First-principles data

orthorhombic Ca2NbO6Tm (space group Imm2) by r2SCAN (remark: 4f moments left out) -> net magnetization 0.00 μB/atom
hexagonal Au4InSb3 (space group P-6m2) by r2SCAN+rVV10 -> net magnetization 0.00 μB/atom
monoclinic Bi3O7W (space group C2) by r2SCAN+U -> net magnetization 0.00 μB/atom
orthorhombic La4PtSe3 (space group Cmmm) by r2SCAN+rVV10 -> net magnetization 0.00 μB/atom